## Y$_{2}$Bi in I4/mmm, #139
r2SCAN+rVV10 results
unscreened plasma energy of free electrons: 2.90 eV
least unscreened plasma energy over polarisations: 2.08 eV
lowest plasmon: 13.58 eV
sunlight absorbed by an opaque piece: 57 %
daylight through a 10 nm film: 41 %
width of hyperbolic range: 0.00 eV